| Crystal | Space group | System | Theory | Result |
|---|---|---|---|---|
| CeIr3B | Pm-3m, no. 221 | -1.6% equibiaxial strain in (001) | MACE-MPA-0 (machine-learned potential) | energy relative to the unstrained cell 9.212 meV/atom; mean in-plane stress, positive in tension -6.157 GPa |
| InGa3Al4N8 | P3m1 | +2.25% uniaxial strain along [0001] | PET-MAD-S 1.6 (machine-learned potential) | energy relative to the unstrained cell 6.094 meV/atom; uniaxial stress, positive in tension 7.631 GPa |
| Ge6S3Se2Te | Cm | -2.4% biaxial strain in the (001) plane | PET-OMAD-S (machine-learned potential) | energy relative to the unstrained cell 7.962 meV/atom; mean in-plane stress, positive in tension -2.277 GPa |
| CaAgTeF | P4/nmm, no. 129 | -0.5% uniaxial deformation along [001] | r2SCAN | energy relative to the unstrained cell 0.120 meV/atom; uniaxial stress, positive in tension -0.271 GPa |
| CuIr7 | Fm-3m, no. 225 | -3% equibiaxial strain in (001) | CHGNet 0.3.0 (machine-learned potential) | energy relative to the unstrained cell 28.75 meV/atom; mean in-plane stress, positive in tension -11.01 GPa |
| GdVO4 | I41/amd | +0.5% uniaxial strain along [110] | MACE-MPA-0 (machine-learned potential) | energy relative to the unstrained cell 0.057 meV/atom; uniaxial stress, positive in tension 0.254 GPa |
| AgCuO2 | P21/c | +1.8% shear strain between [100] and [010] | vdW-DF-cx | energy relative to the unstrained cell 0.428 meV/atom; shear stress 0.694 GPa |
| NbVO5 | Cc, no. 9 | +2% uniaxial deformation along [010] | PET-OMAD-S (machine-learned potential) | energy relative to the unstrained cell 1.937 meV/atom; uniaxial stress, positive in tension 2.738 GPa |
| Ca4RuO6 | R-3c, no. 167 | -0.8% uniaxial deformation along [0001] | MACE-MPA-0 (machine-learned potential) | energy relative to the unstrained cell 0.517 meV/atom; uniaxial stress, positive in tension -1.578 GPa |
| Sc2Pd2Pb | P4/mbm, no. 127 | -3% equibiaxial strain in (110) | PBEsol | energy relative to the unstrained cell 17.93 meV/atom; mean in-plane stress, positive in tension -5.350 GPa |
| La4O3 | I4/mmm | -0.5% biaxial strain in the (001) plane | SevenNet-0 (machine-learned potential) | energy relative to the unstrained cell 0.550 meV/atom; mean in-plane stress, positive in tension -0.903 GPa |
| Ca2AsI | P3m1, no. 156 | [0001]–[1-100] shear strain: +2.25% | PBEsol | energy relative to the unstrained cell -0.105 meV/atom; shear stress -0.043 GPa |